formula; case; theory; remark; Ru 3d5/2 core-electron binding energy (CEBE) from EF on a scale anchored to one measured line [eV]; binding energy offset of the ruthenium 3d5/2 photoemission peak from the substrate's own peak [eV]; initial-state contribution to the substrate-referenced ruthenium 3d5/2 binding-energy shift [eV]; final-state relaxation term in BE(Ru 3d5/2) − BE(substrate Ru 3d5/2) [eV]
bare Ru(0001); "surface Ru atom (bonded to 9 Ru, and to F of the adsorbate; level with the adsorbate-free surface's top heavy atom) beside intact adsorbed SiMe3F, coverage 0.99 per nm²"; r²SCAN ΔSCF on r²SCAN+rVV10 geometries; "its lab check passed, but had no case like this; at best metastable, as a reacted form is lower"; 279.74; -0.26; -0.19; -0.07